Simulation summary

Within r2SCAN ΔSCF on r2SCAN+rVV10 geometries, a surface W atom (bonded to 10 W, and to P of the adsorbate; 0.1 Å above the adsorbate-free surface's top heavy atom) beside intact adsorbed PH3 on bare W(110) slab (θ = 0.88 nm⁻²) (remark: its lab check passed, but had no case like this; at best metastable, as a reacted form is lower) is found to have a BE(W 4f7/2) relative to the Fermi edge with single-line experimental calibration of 30.98 eV, a W 4f7/2 binding energy shift relative to the substrate peak of -0.42 eV, a W 4f7/2 CLS in the initial-state approximation, relative to the substrate peak of -0.32 eV and a final-state (screening) contribution to the W 4f7/2 binding energy shift from the substrate line of -0.10 eV.